Simulation summary

formula  system  theory  remark  lower limit of the base-10 logarithm of the rate of uptake on TiN(100) relative to that on Si3N4 at 150 °C  lower limit of the base-10 logarithm of the rate of uptake on TiN(100) relative to that on Si3N4 at 250 °C  lower limit of the base-10 logarithm of the rate of uptake on TiN(100) relative to that on Si3N4 at 350 °C  upper limit of the common logarithm of the ratio of the uptake rate on the (100) surface of TiN to that on Si3N4 at 150 °C  upper limit of the common logarithm of the ratio of the uptake rate on the (100) surface of TiN to that on Si3N4 at 250 °C  upper limit of the common logarithm of the ratio of the uptake rate on the (100) surface of TiN to that on Si3N4 at 350 °C
uncovered TiN(100) vs. amorphous Si3N4 functionalized with NH2 at 4.3/nm² and NH at 4.3/nm²  initial uptake of RuO4 after the inhibitor acetylacetone (enol) (100 Pa; a layer with a one-molecule gap in each cell wherever it stays), precursor at 10 Pa  transition-state theory on r2SCAN+rVV10 (no better than guessing on published processes)  this method missed its lab check on sticking probabilities; first steps on ideal surfaces, not a film's selectivity; one patch of a glass that a learned potential made; the limits are for a further step that takes 1 s or no time; the slab has a lower form; this approach missed its lab check on selectivity; uptake on TiN(100) is rough  7.5  6.9  6.4  10.4  9.2  8.4